ωB97X-D3(BJ) run on gaseous BMe(NMe2)⁻, singlet, anion of: (dimethylamido)(methyl)boron (remark: more diffuse functions might bind the anion more; the ion is at best metastable) finished: centre-to-ligand B–C distance = 1.619 angstrom, r(B-N) = 1.438 angstrom, angle subtended at B by C and N = 113 deg
scalar-relativistic Hartree-Fock run on isolated system of one neutral silicon atom and one neutral mercury atom, head-on impact, CM-frame energies, lowest electronic state obtained (remark: not checked against measurements) finished: classical turning point at 1000 eV = 0.583 angstrom, classical turning point at 3000 eV = 0.4069 angstrom
HISS run on interstitial O2 molecule in a-InZnO with In:Zn = 1:1, at a site beside a void where it rests at charge -1 as a superoxide ion, with O bonded to Zn at 1.99 Å, Zn at 2.09 Å, and O bonded to Zn at 2.32 Å, In at 2.41 Å, Fermi level at the conduction band minimum, against O2 gas (remark: a learned potential made the glass; not checked against measurements, and a related check on crystals missed; without dispersion; one site in one model; includes a lasting rearrangement of the glass) finished: defect formation energy, q = -2 = -0.69 eV
r2SCAN+rVV10 run on bare copper(111), (cyclopentadienyl)tris(dimethylamido)hafnium adsorbed on a full inhibitor layer of 3-hexyne (bound by hexyne → C6H9* + ½ H2; 2.7 per nm²), surface cell area 1.48 nm² (remark: not checked against measurements; the inhibitors move aside, over an unknown barrier) finished: molecular adsorption energy (negative if bound) = -0.85 eV